Simulation summary

When Pb$_2$ZnFeO$_6$ in R3, No. 146 is calculated with PET-OMat-S (machine-learned potential), the shear modulus (VRH average) is 49.57 GPa, the E$_{VRH}$ is 130.9 GPa, the elastic stiffness coefficient c$_{11}$ is 208.7 GPa, the elastic stiffness coefficient c$_{12}$ is 104.1 GPa, the elastic stiffness coefficient c$_{13}$ is 77.15 GPa and the elastic stiffness coefficient c$_{33}$ is 171.4 GPa.
We ran PET-MAD-S 1.6 (machine-learned potential) on SnMg$_2$SiAs$_4$ in I-42m, No. 121 and found that its shear modulus (VRH average) is 26.83 GPa, its E$_{VRH}$ is 69.34 GPa, its elastic stiffness coefficient c$_{11}$ is 74.75 GPa, its elastic stiffness coefficient c$_{12}$ is 46.71 GPa, its elastic stiffness coefficient c$_{13}$ is 42.04 GPa and its elastic stiffness coefficient c$_{33}$ is 89.81 GPa.